Calculated properties

Compound, Space group, System, Functional, Computed bandgap energy [eV], measured
Sb₂Te₃ (antimony tritelluride), Pnma, "isolated sheet, 1 layer", LDA, 0.75, bulk Sb2Te3 (R-3m): band gap 0.3 eV (300 K)